Simulation summary

compound  symmetry  system  theory  remark  result
HfSc₂Te₄  Cmmm  +2% (001) biaxial strain  r2SCAN  without LO-TO splitting  highest zone-center phonon 210 cm-1
Pb5SeTe4  C2/m  +1% biaxial strain in the (010) plane  HSE06  -  calculated band gap 1.0 eV